| formula | space group | functional | total magnetic moment per atom [μB/atom] |
|---|---|---|---|
| GaSi2PO2N4 | P21 | DFT-r2SCAN | 0.0 |